Calculated properties

[r2SCAN] YHfCu2Ga2 (space group P-6m2): Ga quadrupolar coupling constant C_Q (absolute value) = 41.0 MHz, highest Ga NQR frequency = 20.5 MHz